Calculated properties

compound, system, theory, remark, sliding barrier [meV per unit cell], sliding barrier per area [meV/Å²]
AcBbA BcCaB → AcBbA CaAbC sliding pathway of bilayer α-In₂Se₃ with its four-coordinate sides face to face, "compressed along the stacking direction at 1 GPa, stacking written bottom first, anions in caps", r2SCAN+rVV10, "not checked against measurements; a layer's own planes slip at some shifts, so it may keep its form only by symmetry; a change to the β form may be easier than sliding", 31.63, 2.252